crystal & case & method & remark & result \\
\hline
the gas-phase dissociative electron attachment e⁻ + InH3(AsH3) → InH3⁻ + AsH3 & - & B2GP-PLYP-D3(BJ)//ωB97X-D3(BJ) & not checked against measurements & minimum energy thermochemically required for the reaction at 0 K -0.09 eV \\
unsupported (010) thin film of β-phase (C2/m) Ga2O3 with a thickness of 10 cation layers & indexed on a 12.2 × 3.0 × 5.8 Å cell, bare & r²SCAN+rVV10 & not checked against measurements & ⟨d_M–O⟩ for surface μ_2-O 1.83 angstrom; average net atomic charge (Bader) of surface oxygen with 2 cation neighbors -1.19 e; ⟨d_M–O⟩ for surface μ_3-O 1.94 angstrom; average net atomic charge (Bader) of surface oxygen with 3 cation neighbors -1.27 e \\
bare (100) face of TiN & reaction acetone → C3H5O* + H* (by C-H scission, with the H going to the surface's N), 1.16 nm² cell & optB88-vdW//r²SCAN+rVV10 & not checked against measurements & reaction energy from the separated reactants to the adsorbed products, with the surface annealed -0.68 eV \\
N at the Σ9 symmetric tilt grain boundary with [1-10] tilt axis and (221) habit plane in fcc Rh & one solute atom per 0.87 nm² & RPBE & the same calculation in r2SCAN missed its lab check & segregation energy from interstitial solution in bulk rhodium to the energetically most favourable site (negative if bound) -0.95 eV \\